SnPtSe4 [P-3m1]; r2SCAN+rVV10 (remark: doubtful: it includes the strain energy of another functional's geometry); formation energy: -0.4 eV per atom
Cd2SnS3 [P-3m1]; GGA-PBEsol; formation energy: -0.5 eV per atom
Ag-Zn-Sn compound Ag3Zn3Sn2 [Pm]; r2SCAN+rVV10 (remark: doubtful: it includes the strain energy of another functional's geometry); formation energy: 0.1 eV per atom
tantalum platinum sulfide TaPtS4 [C2/m]; PBE+D3(BJ); formation energy: -0.7 eV per atom
tantalum hafnium nitride Ta2HfN3 [P-6m2]; GGA-PBE; formation energy: -1.0 eV per atom
silver scandium fluoride AgScF4 [R-3m]; SevenNet-0 (machine-learned potential); formation energy: -2.9 eV per atom
HgSO4 [Pmn21]; SevenNet-l3i5 (machine-learned potential); formation energy: -1.0 eV per atom [lab value: formation enthalpy = -704.2 kJ/mol (orthorhombic, 298 K)]
NaAgS [Pnma]; PW91 (remark: doubtful: it includes the strain energy of another functional's geometry); formation energy: -0.5 eV per atom
Nb-Co-Cu-Sn compound Nb2CoCuSn2 [P3m1]; GGA-PBEsol; formation energy: -0.1 eV per atom
NbNi9Ga2 [P4/mmm]; PET-OMat-S (machine-learned potential); formation energy: -0.3 eV per atom
Fe-Co-Pt compound FeCo3Pt2 [P3m1]; PET-OMat-S (machine-learned potential); formation energy: 0.0 eV per atom
Ge2BiSbTe5 [P3m1]; r²SCAN (remark: doubtful: it includes the strain energy of another functional's geometry); formation energy: -0.1 eV per atom